First-principles data

| crystal | symmetry | theory | remark | energy relative to the composition-weighted average of Zr$_{4}$AsSe$_{5}$ and Zr$_{4}$AsS$_{5}$ in their C2/m forms [meV/atom] |
|---|---|---|---|---|
| Zr4AsSe2S3 | C2/m | LDA | doubtful: it includes the strain energy of another functional's geometry | -15.45 |
| Zr$_{4}$AsSeS$_{4}$ | Cm | r2SCAN+D3(BJ)-ATM | doubtful: it includes the strain energy of another functional's geometry | -6.397 |